DFT results

According to PBE+D3(BJ), trigonal W₂MoReSe₈ (P3m1) (at a pressure of 4 GPa) has a lattice parameter along the a axis of 3.224 Å, a lattice constant c of 24.58 Å, a crystal density of 9.615 g/cc, a ⟨d_NN⟩ of 2.515 Å, a minimum distance from Se to its nearest neighbors of 2.509 Å and a longest Se–X distance (X = first-shell neighbor) of 2.519 Å. At the r²SCAN level, orthorhombic HfZr₂N₃ (Immm) shows a lattice parameter along the a axis of 3.228 Å, a lattice constant b of 4.563 Å, a lattice constant c of 9.701 Å, a crystal density of 9.368 g/cc, a ⟨d_NN⟩ of 2.263 Å and a minimum distance from N to its nearest neighbors of 2.245 Å.